Simulation summary

Calculations on a Mg–P defect pair (Mg(Si)–P(Si)) in β-Si3N4 (P6_3/m, no. 176) (charge +1, spin 1, about C1 symmetry, nucleus: P with 4 N at 1.57 to 1.69 Å, part of the defect, 3.58 Å from the atom with the most spin) with PBEsol on HSE06 geometries yield a net spin on the atom (in its Voronoi cell) of 0.002 electrons.

With DD-PBE0 on HSE06 geometries, we obtain for a C–F defect pair (C(Al)–F(O)) in α-Al2O3 (R-3c, no. 167) (charge +3, spin 1/2, about C1 symmetry, nucleus: Al with 6 O at 1.83 to 2.00 Å, 1.88 Å from the atom with the most spin) a net spin on the atom (in its Voronoi cell) of -0.009 electrons.